Simulation summary

formula & symmetry & case & theory & result & experimental value \\
\hline
PF3 (phosphorus trifluoride) & Ama2, #40 & - & GW (G0W0 from r2SCAN) & photon energy at which the absorption coefficient reaches 10 μm⁻¹ 10.62 eV; k at 589 nm 0.000 & - \\
Cs2PbZn2S4 & C2/m, #12 & +1.6% biaxial strain in the (001) plane & HSE06 & photon energy at which the absorption coefficient reaches 10 μm⁻¹ 3.703 eV; reflectivity at 589 nm 17.15 %; real part of the complex refractive index at 589 nm 2.414; k at 589 nm 0.000; real part of the complex refractive index at 193 nm 1.791; k at 193 nm 1.410 & - \\
Sb2S3 (antimony trisulfide) & R-3c, #167 & - & mBJ & photon energy at which the absorption coefficient reaches 10 μm⁻¹ 2.261 eV; reflectivity at 589 nm 33.35 %; real part of the complex refractive index at 589 nm 3.724; k at 589 nm 0.186; real part of the complex refractive index at 193 nm 1.161; k at 193 nm 1.584 & Sb2S3 (amorphous): refractive index = 2.943 (at 800 nm, ellipsometry) \\
GeCl3 & R-3 & at 1 GPa & r2SCAN+D3(BJ) & photon energy at which the absorption coefficient reaches 10 μm⁻¹ 4.058 eV; reflectivity at 589 nm 9.923 %; real part of the complex refractive index at 589 nm 1.920; k at 589 nm 0.000; real part of the complex refractive index at 193 nm 2.188; k at 193 nm 0.681 & - \\
HfSn2S4Se2 & P-3m1, #164 & - & rev-vdW-DF2 & photon energy at which the absorption coefficient reaches 10 μm⁻¹ 1.885 eV; reflectivity at 589 nm 36.55 %; real part of the complex refractive index at 589 nm 3.891; k at 589 nm 0.777; real part of the complex refractive index at 193 nm 1.643; k at 193 nm 2.385 & - \\
chalcopyrite silver gallium sulfide & I-42d, #122 & +3.6% biaxial strain in the (100) plane, other dimensions held & PBEsol & photon energy at which the absorption coefficient reaches 10 μm⁻¹ 2.209 eV; reflectivity at 589 nm 27.36 %; real part of the complex refractive index at 589 nm 3.137; k at 589 nm 0.400; real part of the complex refractive index at 193 nm 2.261; k at 193 nm 1.954 & unstrained AgGaS2 (chalcopyrite, I-42d): refractive index = 2.4 (mid-infrared) \\
CaPbTe2 & P4/mmm, #123 & - & SG4 & photon energy at which the absorption coefficient reaches 10 μm⁻¹ 1.446 eV; reflectivity at 589 nm 61.05 %; real part of the complex refractive index at 589 nm 4.654; k at 589 nm 3.978; real part of the complex refractive index at 193 nm 1.087; k at 193 nm 2.044 & - \\
SnS3 & P21/m, #11 & at 1.5 GPa & rev-vdW-DF2 & photon energy at which the absorption coefficient reaches 10 μm⁻¹ 0.863 eV; reflectivity at 589 nm 47.15 %; real part of the complex refractive index at 589 nm 2.972; k at 589 nm 2.591; real part of the complex refractive index at 193 nm 1.498; k at 193 nm 1.819 & - \\
SnPtS3Se & Pm, #6 & - & rev-vdW-DF2 & photon energy at which the absorption coefficient reaches 10 μm⁻¹ 1.376 eV; reflectivity at 589 nm 46.62 %; real part of the complex refractive index at 589 nm 4.544; k at 589 nm 1.820; real part of the complex refractive index at 193 nm 1.748; k at 193 nm 1.969 & - \\
SrPbHf2O6 & Imm2, #44 & - & HSE06 & photon energy at which the absorption coefficient reaches 10 μm⁻¹ 5.074 eV; reflectivity at 589 nm 12.90 %; real part of the complex refractive index at 589 nm 2.121; k at 589 nm 0.000; real part of the complex refractive index at 193 nm 2.913; k at 193 nm 0.833 & - \\
BaCdGeS4 & P21/m & - & mBJ & photon energy at which the absorption coefficient reaches 10 μm⁻¹ 4.064 eV; reflectivity at 589 nm 15.55 %; real part of the complex refractive index at 589 nm 2.302; k at 589 nm 0.000; real part of the complex refractive index at 193 nm 2.491; k at 193 nm 1.655 & - \\
N (nitrogen) & C2221, #20 & at 1.5 GPa & rev-vdW-DF2 & photon energy at which the absorption coefficient reaches 10 μm⁻¹ 7.510 eV; reflectivity at 589 nm 4.264 %; real part of the complex refractive index at 589 nm 1.520; k at 589 nm 0.000; real part of the complex refractive index at 193 nm 1.760; k at 193 nm 0.000 & N2 (solid) at ambient pressure: refractive index = 1.22 (4 K) \\